DFT results

Crystal; Space group; Case; Functional; Result
SrCu2Ge2; I4/mmm; -; PBEsol; enthalpy of formation -0.4 eV per atom
CrNi3 intermetallic; P-6m2; -; PBEsol; "unit-cell parameter a 2.467 Å; c-axis length 8.004 Å; density ρ 8.981 g/cm^3; mean nearest-neighbour (NN) spacing 2.441 Å; minimum atomic pair distance r_min 2.433 Å"
Ag2CuSn; P21/m; -; r²SCAN; "unit-cell parameter a 4.910 Å; unit-cell parameter b 4.565 Å; c-axis length 6.185 Å; density ρ 9.535 g/cm^3; mean nearest-neighbour (NN) spacing 2.754 Å; lattice parameter β (conventional cell) 90.03 degrees"
molybdenum carbide Mo6C5; C2/m; (110) facet, 13.2 Å thick; PBEsol; surface energy σ 2.1 J/m²